Calculated properties

crystal  space group  system  functional  remark  result
dissociative attachment process e + SiFClBr → F + SiClBr⁻ in the gas phase  -  -  ωB97M-V//ωB97X-D3(BJ)  not checked against measurements  thermochemical onset at 0 K 3.27 eV
InGaZnO4  P2/m  Se on O's site, with its cations ordered, on the O site with 2 Ga + 2 Zn neighbours at a mean 2.03 Å, net spin 1 μB at charge +1 and 0 μB at charge 0, in a metastable form at charge 0  DD-r2SCAN  one charge is never the lowest (negative U); such values missed their lab check  emission bandwidth at 0 K for electron capture by a center of charge +1 0.44 eV; emission FWHM at 0 K for hole capture in charge state 0 0.40 eV
Cd substituting for W in free-standing monolayer 2H-WSe2  -  -  r2SCAN+rVV10  such values missed their lab check  (-/2-) defect level above the top of the valence band 1.97 eV; (-/2-) defect level below the bottom of the conduction band -0.26 eV; (-1/-2) charge transition level relative to the vacuum level -3.38 eV
amorphous InGaZnO_x (In/Ga/Zn molar ratio 3/2/1)  -  O atom (bonded to 2 In and 1 Zn at 1.90 to 2.08 Å), defect-free, quenched sample 1  DFT (r2SCAN)  such values missed their lab check; a learned potential made the glass  ¹⁷O quadrupole coupling C_Q (eQV_zz/h) 4.59 MHz; EFG asymmetry parameter η 0.67